Computed values

| Crystal | System | Functional | Remark | Result |
|---|---|---|---|---|
| H_i defect near the interface of nitrided SiO2 on the (11-20) face of 4H-SiC | interface 1, site 3.7 Å inside 4H-SiC, bonding (1C, 1Si) at +1 and 3Si at -1 | hybrid DFT (HSE06) | one site in one model; a metastable level; this method missed its lab check | 0/-1 trap level above the valence band edge of amorphous SiO2 3.79 eV; separation between the amorphous SiO2 conduction-band edge and the 0/-1 trap level, E_C − E_t 3.68 eV |
| single germanium vacancy near the boundary between SiO2 and (001) Si0.75Ge0.25 pseudomorphically strained to silicon | Si0.75Ge0.25 side of interface 2, d = 6.1 Å, NN = 1 Ge + 3 Si | hybrid DFT (HSE06) | one site in one model; a nearby site is lower; a lower state of another sort isn't counted; not converged with the cell's size; this method missed its lab check | -1/-2 trap level above the valence band edge of amorphous SiO2 5.16 eV; separation between the amorphous SiO2 conduction-band edge and the -1/-2 trap level, E_C − E_t 2.31 eV |